Q: What does r2SCAN+U give for Co2MnSiO6 (No. 13)?
A: The theoretical density is 4.61 g cm⁻³ and the energy above the convex hull of competing phases is 49 meV atom⁻¹.

Q: What does r2SCAN meta-GGA give for AuSnO3 (Cmmm)?
A: The theoretical density is 9.18 g cm⁻³, the energy above the convex hull of competing phases is 121 meV atom⁻¹, the cohesive energy is 4.09 eV atom⁻¹ and the total density of states (TDOS) at E_F is 0.25 per eV per atom.

Task: estimate the r2SCAN meta-GGA result for Nb3In6Si (No. 187).
Answer: theoretical density 7.91 g cm⁻³, energy above the convex hull of competing phases 168 meV atom⁻¹, cohesive energy 3.93 eV atom⁻¹ and total density of states (TDOS) at E_F 0.55 per eV per atom

Q: What does r2SCAN+rVV10 give for Rh2Pd3Bi4 (No. 12)?
A: The theoretical density is 12.12 g cm⁻³, the energy above the convex hull of competing phases is 90 meV atom⁻¹, the cohesive energy is 4.07 eV atom⁻¹ and the total density of states (TDOS) at E_F is 0.59 per eV per atom.

Task: estimate the r2SCAN+rVV10 result for Ga2Sn2O3 (No. 10).
Answer: theoretical density 6.38 g cm⁻³, energy above the convex hull of competing phases 75 meV atom⁻¹, cohesive energy 4.54 eV atom⁻¹ and total density of states (TDOS) at E_F 0.15 per eV per atom

Task: estimate the r2SCAN+rVV10 result for Cu3VS3 (No. 3).
Answer: theoretical density 4.71 g cm⁻³, energy above the convex hull of competing phases 70 meV atom⁻¹, cohesive energy 4.39 eV atom⁻¹ and total density of states (TDOS) at E_F 0.16 per eV per atom

Task: estimate the r2SCAN meta-GGA result for GeB4CO6 (No. 216).
Answer: theoretical density 3.96 g cm⁻³ and cohesive energy 6.36 eV atom⁻¹

Task: estimate the r2SCAN+U result for Mn3F8 (No. 14).
Answer: theoretical density 3.56 g cm⁻³ and energy above the convex hull of competing phases 15 meV atom⁻¹

Task: estimate the r2SCAN meta-GGA result for La2MnIrN4 (No. 142).
Answer: theoretical density 8.38 g cm⁻³, energy above the convex hull of competing phases 58 meV atom⁻¹, cohesive energy 5.63 eV atom⁻¹ and total density of states (TDOS) at E_F 0.18 per eV per atom

Q: What does r2SCAN meta-GGA give for Al3Si (No. 12) (NSP calculation)?
A: The theoretical density is 2.58 g cm⁻³, the cohesive energy is 3.77 eV atom⁻¹ and the total density of states (TDOS) at E_F is 0.308 per eV per atom.

Q: What does r2SCAN+rVV10 give for HfTiSe3 (R-3)?
A: The theoretical density is 6.84 g cm⁻³, the energy above the convex hull of competing phases is 83 meV atom⁻¹, the cohesive energy is 5.31 eV atom⁻¹ and the total density of states (TDOS) at E_F is 0.20 per eV per atom.

Task: estimate the r2SCAN+rVV10 result for AgZn2InSe4 (No. 7).
Answer: theoretical density 5.59 g cm⁻³, energy above the convex hull of competing phases 11 meV atom⁻¹ and cohesive energy 3.15 eV atom⁻¹

Q: What does r2SCAN meta-GGA give for Ba6Si (No. 148)?
A: The theoretical density is 3.23 g cm⁻³, the cohesive energy is 2.51 eV atom⁻¹ and the total density of states (TDOS) at E_F is 1.42 per eV per atom.

Q: What does r2SCAN meta-GGA give for Al2RuO5 (No. 52)?
A: The theoretical density is 5.19 g cm⁻³, the energy above the convex hull of competing phases is 173 meV atom⁻¹, the cohesive energy is 5.80 eV atom⁻¹ and the total density of states (TDOS) at E_F is 0.11 per eV per atom.

Q: What does r2SCAN+rVV10 give for CsGa3Te8Cl12 (R32)?
A: The theoretical density is 3.53 g cm⁻³, the energy above the convex hull of competing phases is 36 meV atom⁻¹ and the cohesive energy is 2.89 eV atom⁻¹.

Task: estimate the r2SCAN+rVV10 result for CoAu2Mo2Te5 (P-1).
Answer: theoretical density 8.72 g cm⁻³, energy above the convex hull of competing phases 54 meV atom⁻¹, cohesive energy 3.87 eV atom⁻¹ and total density of states (TDOS) at E_F 0.17 per eV per atom

Q: What does r2SCAN+rVV10 give for Zr2Te5 (No. 11)?
A: The theoretical density is 6.33 g cm⁻³, the energy above the convex hull of competing phases is 7 meV atom⁻¹, the cohesive energy is 4.42 eV atom⁻¹ and the total density of states (TDOS) at E_F is 0.07 per eV per atom.

Task: estimate the r2SCAN meta-GGA result for FeCoAl4 (No. 123) (NSP calculation).
Answer: theoretical density 4.93 g cm⁻³, cohesive energy 4.26 eV atom⁻¹ and total density of states (TDOS) at E_F 0.44 per eV per atom

Task: estimate the r2SCAN meta-GGA result for Ba3YN3 (No. 8).
Answer: theoretical density 4.67 g cm⁻³, energy above the convex hull of competing phases 74 meV atom⁻¹, cohesive energy 4.45 eV atom⁻¹ and total density of states (TDOS) at E_F 0.36 per eV per atom

Q: What does r2SCAN meta-GGA give for MgNi15Ge4 (No. 123)?
A: The theoretical density is 8.89 g cm⁻³, the energy above the convex hull of competing phases is 23 meV atom⁻¹, the cohesive energy is 4.55 eV atom⁻¹ and the total density of states (TDOS) at E_F is 0.55 per eV per atom.

Q: What does r2SCAN meta-GGA give for Co3Ni (No. 221)?
A: The theoretical density is 9.14 g cm⁻³, the energy above the convex hull of competing phases is 14 meV atom⁻¹, the cohesive energy is 4.72 eV atom⁻¹ and the total density of states (TDOS) at E_F is 0.73 per eV per atom.

Task: estimate the r2SCAN+U result for Cu3MnScHfO6 (No. 182).
Answer: theoretical density 6.00 g cm⁻³ and energy above the convex hull of competing phases 54 meV atom⁻¹

Task: estimate the r2SCAN meta-GGA result for Mn2Pd (Pmma).
Answer: theoretical density 8.13 g cm⁻³, energy above the convex hull of competing phases 17 meV atom⁻¹, cohesive energy 3.87 eV atom⁻¹ and total density of states (TDOS) at E_F 0.44 per eV per atom

Q: What does r2SCAN+rVV10 give for TaSb25Se40 (No. 146)?
A: The theoretical density is 5.30 g cm⁻³, the energy above the convex hull of competing phases is 66 meV atom⁻¹ and the cohesive energy is 3.07 eV atom⁻¹.